DFT results

Antisite disorder in Zr2Si (dizirconium silicide) (I4/mcm) (long-range order parameter S = 0.74, with 1 fully ordered and 0 fully disordered) was studied in DFT (PBEsol), where its shortest Si–Si distance equals 2.35 Å, its minimum interatomic distance r_min for Si-Zr pairs equals 2.51 Å and its shortest Zr–Zr distance equals 2.64 Å.